First-principles data

substitutional palladium on an hafnium site in a-Hf41Si11N48, mean over sites by r²SCAN (remark: not checked against measurements; a learned potential made the glass; other atoms move most in some hops; some hops don't start from their lowest state; only 1 site gave a value; sites were chosen for an easy hop of the host's atom) → activation energy of the vacancy hop relative to Hf's own (barrier difference less binding) -0.30 eV